DFT results

HF adsorbed on zinc-blende ZnS(110), with one H2S for each top Zn, a third of them split into SH and H, coverage 0.82 per nm², intact; r2SCAN+rVV10 (remark: not checked against measurements; the surface is metastable, as it has a lower form); adsorption energy E_ads (negative = exothermic): -0.56 eV
adsorbed SiO on Ru(10-11); optB88-vdW//rev-vdW-DF2 (remark: the same calculation in rev-vdW-DF2 missed its lab check); E_ads (negative if bound): -3.34 eV; formation energy relative to H2O(g), SiH4(g) and H2(g): -2.12 eV
ZrCp(NMe2)3 adsorbed on β-Si3N4(0001) with 6.0 F and 6.0 NH per nm², coverage 0.67 per nm², intact; rev-vdW-DF2//r2SCAN+rVV10 (remark: not checked against measurements); adsorption energy E_ads (negative = exothermic): -0.58 eV
acetic acid adsorbed on bare RuO2(110), coverage 0.85 per nm², intact; r2SCAN+rVV10 (remark: this method missed its lab check; the slab's magnetism is unchecked; the slab's magnetism is probably much exaggerated; at best metastable, as a reacted form is lower in r2SCAN+rVV10); adsorption energy E_ads (negative = exothermic): -1.83 eV